Simulation summary

We ran MACE-MPA-0 (machine-learned potential) on PbZrSr2O6 [No. 123] (in the Ba2ZrPbO6 lattice) and found that its bulk elastic modulus is 106 GPa.
When Ga2NP [No. 115] is calculated with DFT-PBEsol, the bulk elastic modulus is 118 GPa.
We ran PET-OMat-S (machine-learned potential) on CuRh [No. 221] and found that its bulk elastic modulus is 173 GPa.
We ran Stillinger-Weber (force field) on ordered Cd0.5Zn0.5S [No. 156] (in the CdZnSe2 lattice) and found that its bulk elastic modulus is 52 GPa.